Calculated properties

r2SCAN meta-GGA gives SnZn<sub>2</sub>GeN<sub>4</sub> in I-4, no. 82 a nearest-neighbour Ge–N distance of 1.87 Å, a nearest-neighbour Zn–N distance of 2.03 Å and a nearest-neighbour Sn–N distance of 2.06 Å.

r2SCAN meta-GGA predicts that brownmillerite Sr2In2O5 in Ima2 has a P<sub>s</sub> of 35.6 μC/cm2, a ferroelectric switching barrier (upper bound) of 52.7 meV per atom, a potential-well depth of the polar phase (upper limit) of 52.7 meV per atom, an ideal polarisation reversal field (upper limit) of 23.6 MV/cm and an E<sub>nonpolar</sub> − E<sub>polar</sub> of 52.7 meV per atom.